- diamond (C), Co at a substitutional site (Co_C), charge -2, 3 unpaired electrons, no free-carrier scattering, 1e20 defects/cm³, 300 K, relaxation-time approximation: PBEsol (partly with r²SCAN force constants) + T-matrix and Boltzmann transport (remark: the same calculation in r2SCAN missed its lab check on dopants that give free carriers; leaves out scattering by the defect's spin or reorientation; from a small supercell, whose images affect the defect strongly) frequency at which the cumulative κL reaches 50% of its total 5.8 THz, phonon mean-free-path threshold below which 50% of heat conduction occurs 600 nm